O vacancy with added H near the interface of amorphous HfO₂ on monolayer MoS₂, 1.1 Å into the amorphous HfO2 from interface 1 / HSE06+D3(BJ) (remark: one site in one model; the passivant doesn't stay bonded at the defect) / net spin moment of the cell at charge +3 0.00 μB / shortest bond length of the H atom, to O, charge state +3 1.002 Å / IAO charge on the hydrogen atom (q = +3) 0.37 e
MoSi₂ (molybdenum disilicide) in I4/mmm, tetragonal, cleavage along a (001) plane doped with Co at Mo sites, C11b structure, 2.44 Co per nm² or 1 per 4 primitive cells of the plane, neutral cell, cut between atomic planes 1.33 Å apart, with Si outermost on both sides, with Co on the relaxed surface after cleaving / DFT-r2SCAN / work function Φ (of the face with Co) 4.84 eV